Task: estimate the GGA-PBEsol result for Ga2LiPd in Fm-3m (5 GPa).
Answer: bulk elastic modulus 124 GPa

Q: What does Stillinger-Weber (force field) give for ordered Cd0.5Zn0.5Se0.75Te0.25 in Pm?
A: The bulk elastic modulus is 60 GPa.

Task: estimate the PET-OMat-S (machine-learned potential) result for Sb4Si3 in I-43d.
Answer: bulk elastic modulus 38 GPa

Q: What does GGA-PBE give for titanium mononitride in Fm-3m (in the unit cell of ZrN)?
A: The bulk elastic modulus is 80 GPa.
Experiment gives unstrained TiN (rock-salt, Fm-3m) a bulk modulus of 318 GPa.